TiCu2Zn3 [P63/mmc] by r2SCAN => bare conduction-electron plasma energy Ep 4.40 eV, lowest unscreened intraband plasma energy over electric-field directions 4.10 eV, first (lowest) plasmon energy 13.67 eV, plasmonic quality factor −ε1/ε2 at 633 nm 0.20, solar-weighted absorptance of an optically thick sample 43 %, visible light transmission (VLT) through a 10 nm film 36 %
CuFe2Se4 [Fd-3m] by r2SCAN => bare conduction-electron plasma energy Ep 2.49 eV, first (lowest) plasmon energy 18.99 eV, solar-weighted absorptance of an optically thick sample 49 %, visible light transmission (VLT) through a 10 nm film 40 %, mean imaginary part of the interband dielectric function from 800 to 2500 nm 27
La3HfP5 [P63/mcm] by r2SCAN => bare conduction-electron plasma energy Ep 3.44 eV, lowest unscreened intraband plasma energy over electric-field directions 2.01 eV, first (lowest) plasmon energy 15.26 eV, solar-weighted absorptance of an optically thick sample 56 %, visible light transmission (VLT) through a 10 nm film 30 %, hyperbolic window width 0.22 eV
Ta2Ni2Ru [P4/mbm] by r2SCAN => bare conduction-electron plasma energy Ep 3.71 eV, lowest unscreened intraband plasma energy over electric-field directions 3.02 eV, first (lowest) plasmon energy 20.79 eV, solar-weighted absorptance of an optically thick sample 44 %, visible light transmission (VLT) through a 10 nm film 17 %, hyperbolic window width 0.00 eV